cubic BiTlLiNa (F-43m) was studied in r²SCAN+rVV10, where its shear modulus μ equals 13 GPa and its Young modulus equals 35 GPa. orthorhombic Sc2CdO4 (Pnma) was studied in DFT-r2SCAN, where its formation energy equals -3.06 eV/atom. Within DFT-r2SCAN, tetragonal SnCd4Li5Sb3 (P-42m) is found to have a V/N of 23.3 Å3/atom. orthorhombic Pt2LaLiO4 (Ama2) (temperature: 300) was studied in Boltzmann equation in PET-MAD, on a structure that the potential relaxed and DFT didn't, where its off-diagonal share of the lattice thermal conductivity at room temperature in an MLIP-based BTE calculation equals 2.22 %, its Γ_4ph/Γ_total of heat-carrying modes (300 K, BTE, ML potential) equals 5.0 %, its Λ50 at room temperature (phonon BTE, MLIP) equals 52.8 nm, its lattice thermal conductivity κa at room temperature (Boltzmann transport, ML potential) equals 8.87 W m-1 K-1, its lattice contribution to the thermal conductivity along b at room temperature (Boltzmann transport, ML interatomic potential) equals 8.53 W m-1 K-1 and its lattice thermal conductivity along the c axis at room temperature (BTE, MLIP) equals 7.69 W m-1 K-1. Within DFT-r2SCAN, rhombohedral W4ZrY7N16 (R-3m) (remark: the magnetic order is undecided) is found to have a net magnetic moment μ of 0.04 μB/atom. tetragonal Bi2Nd3O2 (I4/mmm) was studied in r²SCAN+rVV10, from the Fermi surface, where its average Drude plasma frequency equals 3.68 eV. Within r²SCAN+U, monoclinic V4BaO9 (P2/c) is found to have a calculated minimum direct energy gap of 1.14 eV. A (110) slab of cubic FeCrV2 (Fm-3m) (NSP calculation) was studied in DFT-PBEsol, where its specific surface energy equals 3.31 J/m². V4MoC4 (I4/m) (spin-orbit: if heavy) was studied in DFT-r2SCAN, where its r2SCAN resistivity of a square wire of width 8 nm at room temperature, including any spin-orbit correction equals 54.6 micro-ohm cm. rhombohedral Zn7O6S (R3) (temperature: 300) was studied in Boltzmann equation in the hybrid HSE06, where its HSE06-BTE ⟨κl⟩ at room temperature equals 21.96 W m-1 K-1, its κL along the lowest-κL direction (HSE06, 300 K) equals 21.8 W m-1 K-1, its max-to-min anisotropy ratio of the phonon thermal conductivity at room temperature from HSE06 BTE calculations equals 1.02, its average phonon linewidth as a percentage of frequency at room temperature from a BTE calculation at the HSE06 level equals 1.16 % and its coherence fraction κC/κL at room temperature (HSE06, BTE) equals 1.65 %. Hg8Mo3O13 (P2/c) was studied in r²SCAN+rVV10 (remark: without LO-TO splitting), where its highest optical phonon frequency at Γ equals 921 1/cm. Within DFT-r2SCAN, orthorhombic WNbC2 (Pmm2) (remark: the magnetic order is undecided) is found to have a maximum local magnetic moment of 0.07 μB, a saturation magnetic polarisation Js of 0.08 T, an unsigned degree of spin polarisation at EF of 15 % and an energy by which FM order is favored over the best competing order of 1.3 meV per magnetic atom. LiGdTi2O6 (Cmc21) was studied in derived from displacements and Berry phases for the dielectric response (r²SCAN), where its mean polar phonon frequency equals 135 1/cm. orthorhombic Ba2OS (Pmmn) was studied in r²SCAN+rVV10 with the gap of HSE06, with independent particles, where its extinction coefficient k of the film at 193 nm equals 0.99 and its film RI at 193 nm equals 2.44. Within DFT-r2SCAN, a (11-20) slab of rhombohedral Re2WTi (R-3m) is found to have a specific surface energy of 3.41 J/m². trigonal NiTa2Se6 (P-3m1) was studied in r²SCAN+rVV10, where its formation energy equals -0.73 eV/atom.